First-principles data

| crystal | space group | experiment | theory | result |
|---|---|---|---|---|
| K3Sb | P63/mmc | density 2.35 g/cm³ (Na3As type) | r2SCAN+rVV10 | crystal density 2.36 g/cm3; energy relative to competing phases -67 meV atom⁻¹; cohesive energy of the solid 1.94 eV/atom |
| Cu₂MgGeTe₄ | I4̄, #82 | - | r2SCAN+rVV10 | crystal density 5.44 g/cm3; energy relative to competing phases 41 meV atom⁻¹; cohesive energy of the solid 3.32 eV/atom |
| Gd₂Ni₂Al | Immm, #71 | - | r2SCAN meta-GGA | crystal density 8.05 g/cm3; energy relative to competing phases -12 meV atom⁻¹; cohesive energy of the solid 4.65 eV/atom; density of states at the Fermi energy 0.71 per eV per atom |
| Cs₂AuRhCl₆ | P3̄m1, #164 | - | r2SCAN meta-GGA | crystal density 4.35 g/cm3; energy relative to competing phases 111 meV atom⁻¹; cohesive energy of the solid 3.09 eV/atom |
| SrIBr (strontium bromoiodide) | Pnma, #62 | - | vdW-DF3-opt2 | crystal density 5.00 g/cm3; energy relative to competing phases -33 meV atom⁻¹ |
| Au (gold) | - | density 19290 kg/m³ (293 K, pure), cohesive energy 3.81 eV per atom (0 K) | r2SCAN meta-GGA | crystal density 18.65 g/cm3; cohesive energy of the solid 3.42 eV/atom; density of states at the Fermi energy 0.27 per eV per atom |
| Tl₃AsSe₄ | R3m, #160 | - | r2SCAN meta-GGA | crystal density 6.96 g/cm3; energy relative to competing phases 15 meV atom⁻¹; cohesive energy of the solid 2.74 eV/atom |
| Cs2PtF4 | P4/mmm | - | r2SCAN+rVV10 | crystal density 5.39 g/cm3; energy relative to competing phases 67 meV atom⁻¹; cohesive energy of the solid 3.94 eV/atom |